Simulation summary

At the r2SCAN+rVV10 level, the band of the antisymmetric Si-C stretch of CH3 bonded to Si (mixed with the skeletal bend at Si bonded to two C, Cl and O; rock of CH3 bonded to Si; one mode per cell) at the reacting site after the step O-H* + SiMe3Cl → O-SiMe2Cl* + CH4 on α-cristobalite SiO2(101) surface with 4.9 single silanol groups per nm² (cell area 1.6 nm²) (remark: the product may have lower forms) shows a relative contribution of the named vibration to the band of 59 %.